When Ce₆Pd₁₆Al₇ [Fm3̄m, #225] is calculated with r2SCAN meta-GGA (remark: the magnetic order is undecided), the magnetic moment per atom is 0.0 μ_B/atom.

When Cs₂BiS₂ [Pc, #7] is calculated with r2SCAN+rVV10, the magnetic moment per atom is 0.0 μ_B/atom.

When NbTeSe [P3̄m1, #164] is calculated with r2SCAN+rVV10 (remark: the magnetic order is undecided), the magnetic moment per atom is 0.3 μ_B/atom.

We ran r2SCAN meta-GGA on NiZn₂ [P6₃/mmc, #194] and found that its magnetic moment per atom is 0.0 μ_B/atom.

We ran r2SCAN meta-GGA on ZnAlNS [Pca2₁, #29] and found that its magnetic moment per atom is 0.0 μ_B/atom.

When ScRhGe [Ima2] is calculated with r2SCAN meta-GGA, the magnetic moment per atom is 0.0 μ_B/atom.

When CuIn(CO3)2 [R-3] is calculated with HSE06 hybrid DFT, the magnetic moment per atom is 0.0 μ_B/atom.

When SrIrTlH₆ [F4̄3m, #216] is calculated with r2SCAN meta-GGA, the magnetic moment per atom is 0.0 μ_B/atom.

We ran r2SCANh on Sr7Ta2O12 [P2/c] and found that its magnetic moment per atom is 0.0 μ_B/atom.

We ran r2SCAN meta-GGA on Zn₂SeS [R3m, #160] and found that its magnetic moment per atom is 0.0 μ_B/atom.

We ran r2SCAN meta-GGA on Ir₂Be₂Zn [I4/mmm, #139] and found that its magnetic moment per atom is 0.0 μ_B/atom.

We ran r2SCAN+rVV10 on CsMgSiTe₃ [Pbcn, #60] and found that its magnetic moment per atom is 0.0 μ_B/atom.

When Hf₄ReOs₃ [Im3̄m, #229] is calculated with r2SCAN meta-GGA, the magnetic moment per atom is 0.0 μ_B/atom.

We ran r2SCAN+rVV10 on HgCd₃TeS₃ [Cm, #8] and found that its magnetic moment per atom is 0.0 μ_B/atom.

We ran r2SCAN+U on HgNiPt₃O₈ [R3̄m, #166] and found that its magnetic moment per atom is 0.0 μ_B/atom.

When Al₄Cr₅Se₁₂ [P2/m, #10] is calculated with r2SCAN+U+rVV10 (remark: the magnetic order is undecided), the magnetic moment per atom is 0.9 μ_B/atom.

We ran r2SCAN meta-GGA on NiOs₉Cu₆Zn₂H₂ [P3m1, #156] and found that its magnetic moment per atom is 0.0 μ_B/atom.

When Sr2SnO4 [P42/ncm] is calculated with HSE06 hybrid DFT, the magnetic moment per atom is 0.0 μ_B/atom.

We ran r2SCAN meta-GGA on CdIn2N2 [P63/mmc] and found that its magnetic moment per atom is 0.0 μ_B/atom.

We ran r2SCAN meta-GGA on TiIrO₄ [Cmmm, #65] and found that its magnetic moment per atom is 0.0 μ_B/atom.

We ran r2SCAN meta-GGA on Zr₇N₉ [Immm, #71] and found that its magnetic moment per atom is 0.0 μ_B/atom.

We ran r2SCAN meta-GGA on Ag3BiCu3O8 [R-3m] and found that its magnetic moment per atom is 0.1 μ_B/atom.

When In₄SnS₈ [R3m, #160] is calculated with r2SCAN+rVV10, the magnetic moment per atom is 0.0 μ_B/atom.

We ran r2SCAN meta-GGA on AlSF [P3m1, #156] and found that its magnetic moment per atom is 0.0 μ_B/atom.